DFT results

DFT (r2SCAN) gives a Zn atom (bonded to 4 O; 3.69 Å from the defect) at interstitial H (charge -1; as H on metal; nearest metals In at 1.8 Å, In at 2.9 Å, Zn at 3.3 Å, In at 3.4 Å and Zn at 3.5 Å) in underdense amorphous InGaZnO$_{4}$ of density 5.24 g/cm³ (remark: not checked against measurements; a learned potential made the glass; usually not the lowest form at this charge; without the cell's charged background, about 0.2 eV higher per unit of positive charge; with the core hole its sign may differ) a Zn 1s XPS binding energy shift (initial-state approximation) referenced to the mean of all Zn sites in the defect-free film of -0.30 eV and an initial-state contribution to the Zn 1s binding energy shift, referenced to the same atom with no defect present of -0.08 eV.
DFT (r2SCAN) predicts that a Zn atom (bonded to 4 O; 2.52 Å from the defect) at interstitial H (charge -1; as a hydroxyl; nearest metals Zn at 2.4 Å, Zn at 2.5 Å, In at 2.6 Å, In at 2.6 Å and In at 2.8 Å) in amorphous In-Zn mixed oxide with a molar In-to-Zn ratio of 1:2 (remark: not checked against measurements; a learned potential made the glass; it may ionize in a larger cell; metals trap two of the electrons, and in HSE06 such forms are almost never as stable as charge +1; includes a lasting rearrangement of the glass; without the cell's charged background, about 0.2 eV higher per unit of positive charge; with the core hole its sign may differ) has a Zn 1s XPS binding energy shift (initial-state approximation) referenced to the mean of all Zn sites in the defect-free film of -0.09 eV and an initial-state contribution to the Zn 1s binding energy shift, referenced to the same atom with no defect present of -0.28 eV.
DFT (r2SCAN) gives a Zn atom (neighbours O at 1.82, 1.89 and 1.95 Å; nearest metal Zn at 2.68 Å; 3.0 Å from the defect) at an O vacancy (charge +2; the missing O was bonded to 2 In and 2 Zn; nearest metals Zn at 2.0 Å, In at 2.4 Å, In at 2.4 Å, Zn at 3.0 Å and Ga at 3.4 Å) in In-Ga-Zn oxide (amorphous, 1:1:2 metal atomic ratio) (remark: not checked against measurements; a learned potential made the glass; includes a lasting rearrangement of the glass; without the cell's charged background, about 0.2 eV higher per unit of positive charge; with the core hole its sign may differ) a Zn 1s XPS binding energy shift (initial-state approximation) referenced to the mean of all Zn sites in the defect-free film of 0.93 eV and an initial-state contribution to the Zn 1s binding energy shift, referenced to the same atom with no defect present of 1.53 eV.
DFT (r2SCAN) predicts that a Zn atom (neighbours O at 1.95, 2.03, 2.03 and 2.06 Å; nearest metal In at 2.97 Å; 3.75 Å from the defect) at an O vacancy (charge +2; the missing O was bonded to 4 In; nearest metals In at 1.8 Å, In at 2.2 Å, In at 2.2 Å, In at 2.8 Å and In at 3.6 Å) in amorphous In-Ga-Zn oxide (In:Ga:Zn = 5:1:6) (remark: not checked against measurements; a learned potential made the glass; includes a lasting rearrangement of the glass; without the cell's charged background, about 0.2 eV higher per unit of positive charge; with the core hole its sign may differ) has a Zn 1s XPS binding energy shift (initial-state approximation) referenced to the mean of all Zn sites in the defect-free film of 0.56 eV and an initial-state contribution to the Zn 1s binding energy shift, referenced to the same atom with no defect present of 0.64 eV.